Calculated properties

Crystal; Case; Functional; Result
Ba(C₁₀H₁₂N₂O₈)(H₂O)₂²⁻ (aq); "roughly dodecahedral, singlet, ligand bound by 2 amine N and 4 carboxyl O; ligand, in any protonation state: ethylenediaminetetraacetate"; ωB97M-V/SMD//B3LYP-D4 with no outer waters; "HOMO level -8.969 eV; LUMO energy level (E_LUMO, potentially a diffuse state) 0.522 eV; gas-to-solution transfer energy (continuum solvent model) -783.0 kJ mol⁻¹; μ about the COM 7.78 D"
[La(SO₄)₂(H₂O)₇]- in aqueous media; "capped square antiprismatic, singlet, ligand bound by 2 sulfuryl O; ligand, in any protonation state: sulfate"; ωB97M-V/SMD//B3LYP-D4 with no outer waters; "HOMO level -9.749 eV; LUMO energy level (E_LUMO, potentially a diffuse state) 0.426 eV; gas-to-solution transfer energy (continuum solvent model) -625.1 kJ mol⁻¹; μ about the COM 33.04 D"
[WO₂F₄]³⁻(aq); spin-1/2, in a distorted octahedral environment; ωB97M-V/SMD//B3LYP-D4 with no outer waters; "HOMO level -5.626 eV; LUMO energy level (E_LUMO, potentially a diffuse state) 1.236 eV; gas-to-solution transfer energy (continuum solvent model) -1920.0 kJ mol⁻¹; μ about the COM 0.42 D"
[Bi(C₆H₄O₂)(OH)(H₂O)₂](aq); "roughly square pyramidal, singlet, ligand bound by 2 phenolic O; ligand, in any protonation state: catecholate"; ωB97M-V/SMD//B3LYP-D4 with no outer waters; "HOMO level -7.607 eV; LUMO energy level (E_LUMO, potentially a diffuse state) 0.772 eV; gas-to-solution transfer energy (continuum solvent model) -161.6 kJ mol⁻¹; electric dipole moment 13.11 D"
aqueous [Hf(C6H12NO3)(OH)(H2O)2]; "capped octahedral, singlet, ligand bound by 3 alcohol O and 1 amine N; ligand, in any protonation state: triethanolamine"; ωB97M-V/SMD//B3LYP-D4 with no outer waters; "HOMO level -9.443 eV; LUMO energy level (E_LUMO, potentially a diffuse state) 0.699 eV; gas-to-solution transfer energy (continuum solvent model) -131.4 kJ mol⁻¹; electric dipole moment 6.41 D"
[Ga(C₆H₈N₃O₂)(H₂O)₃]2+ cation in aqueous media; "octahedral, singlet, ligand bound by 1 amine N, 1 carboxyl O and 1 ring N, protonated at ring N; ligand, in any protonation state: L-histidinate"; ωB97M-V/SMD//B3LYP-D4 with no outer waters; "HOMO level -9.326 eV; LUMO energy level (E_LUMO, potentially a diffuse state) 0.355 eV; gas-to-solution transfer energy (continuum solvent model) -931.1 kJ mol⁻¹; μ about the COM 19.12 D"
[Rh(C₂H₄NO₂)(H₂O)₄]2+ cation in aqueous media; "octahedral, singlet, ligand bound by 1 amine N and 1 carboxyl O; ligand, in any protonation state: glycinate"; ωB97M-V/SMD//B3LYP-D4 with no outer waters; "HOMO level -10.645 eV; LUMO energy level (E_LUMO, potentially a diffuse state) -0.243 eV; gas-to-solution transfer energy (continuum solvent model) -1034.3 kJ mol⁻¹; μ about the COM 18.86 D"
[Zr(C₃H₇NO₂)(OH)₄(H₂O)](aq); "distorted octahedral, singlet, ligand bound by 1 carboxyl O, protonated at amine N; ligand, in any protonation state: β-alaninate"; ωB97M-V/SMD//B3LYP-D4 with no outer waters; "HOMO level -10.136 eV; LUMO energy level (E_LUMO, potentially a diffuse state) 0.661 eV; gas-to-solution transfer energy (continuum solvent model) -284.4 kJ mol⁻¹; electric dipole moment 25.12 D"